formula & symmetry & case & theory & remark & defect formation energy of dissolved Bi, Ni-rich chemical potentials, bulk Bi reference [eV] & defect formation energy of dissolved Bi, Al-rich chemical potentials, bulk Bi reference [eV] \\
\hline
Ni2Al3 & P-3m1 & Bi on Ni's site, rich limits set by the pure elements or spontaneous vacancies, ignoring other compounds & optB86b-vdW on r2SCAN geometries & not checked against measurements & 4.58 & 3.04 \\